Calculated properties

compound, space group, functional, formation energy per atom [eV per atom]
LaAgAl₄Ge₂, "R3̄m, #166", r2SCAN meta-GGA, -0.36
La2Fe2O5S2, C2/m, r2SCAN meta-GGA, -2.23
Li₆Sr₃Pb₅, "Immm, #71", r2SCAN meta-GGA, -0.51
YRh2Al5, Immm, r2SCAN meta-GGA, -0.79
C₁₄H₁₆N₂OS, "P2₁, #4", r²SCAN+rVV10, -0.04
Sc6CoTe2, P-62m, r2SCAN meta-GGA, -0.69
Ag₃ZnAl₆, "P3̄m1, #164", r2SCAN meta-GGA, 0.01
Li₃SmDy₂Se₆, "C2/m, #12", r2SCAN meta-GGA, -1.96
Sc₆MgAl₃, "P2₁/m, #11", r2SCAN meta-GGA, -0.29
MgPt₄CuGa₂, "R3̄m, #166", r2SCAN meta-GGA, -0.60
La₃Ir₂Ga₄, "C2/m, #12", r2SCAN meta-GGA, -0.80
Pu₂NI₃, "C2/m, #12", r²SCAN+rVV10, -1.51
Lu₂Fe₂O₇, "Fd3̄m, #227", r²SCAN+U, -2.55
NiIn₂Te₄, "P1, #1", r²SCAN+rVV10, -0.29
C₁₂H₉BrClN₃O₃, "Cc, #9", r²SCAN+rVV10, -0.10
Sr4GaAs4, P42/nmc, r²SCAN+rVV10, -1.19
C₃H₉SBr, "P2₁/m, #11", r²SCAN+rVV10, -0.22
Ni₂AgZn₃, "P4/mmm, #123", r2SCAN meta-GGA, -0.18
CsAcCdTe3, Cmcm, r²SCAN+rVV10, -1.37
Zr₃SnP, "Cmcm, #63", r2SCAN meta-GGA, -0.97
MgHfZr2, R3m, r2SCAN meta-GGA, 0.07
Sc2InN, R-3m, r2SCAN meta-GGA, -1.33
Ti₃VAl₂, "P3̄m1, #164", r2SCAN meta-GGA, -0.34
K3TcO4, Pmn21, r2SCAN meta-GGA, -1.71